Task: estimate the DFT (PBEsol) result for Ga-substituted BaTiO3 perovskite (2 Ga replacing Ti, 1 O vacancy, 8-f.u. cell) (stress-free P4mm structure, most stable ordering found, pseudocubic frame with a ≤ b ≤ c) (remark: not checked against measurements; includes local shifts around the defects).
Answer: average polar shift of Ti in the a direction 0.000 Å, average polar displacement of Ti along b 0.000 Å and mean polar off-centring of titanium along the c axis 0.151 Å

Q: What does ωB97M-V/SMD//B3LYP-D4 with no outer waters give for the aqueous conversion of [Co(C2H4NO2)(H2O)4]⁺ (octahedral, quartet, ligand bound by 1 O on N and 1 carbonyl O, protonated at amide N) to [Co(C2H4NO2)(H2O)5]⁺ (octahedral, quartet, ligand bound by 1 O on N, protonated at amide N) (balanced by liquid water; ligand, in any protonation state: acetohydroxamate) (remark: not checked against measurements)?
A: The ΔG° at 25 °C is 27.1 kJ mol⁻¹.

Task: estimate the DFT (r2SCAN) result for a Pt dopant on a Ti site (PtTi) in Ti5Si3 in P6_3/mcm, No. 193 (energetically preferred site among the inequivalent ones) (remark: a lower electronic state may exist).
Answer: local magnetic moment on Pt 0.0 Bohr magnetons, trace of the relaxation volume tensor -2.9 Å^3, nearest Pt–Ti separation 2.59 Å and nearest Pt–Si separation 2.62 Å

Q: What does optB88-vdW//rev-vdW-DF2 give for the surface reaction SiClI* → SiCl* + I* on the Ni-terminated δ-Ni2Si(100) surface (axes b < a < c) (remark: not checked against measurements; an adsorbate has partly split)?
A: The reaction energy relative to isolated adsorbed species, without coadsorbate interactions is -0.27 eV.